Calculated properties

NbAlC (R3m) | r2SCAN | formation enthalpy -0.34 eV per atom
In4Sb3As (P-43m) | PBEsol | formation enthalpy -0.09 eV per atom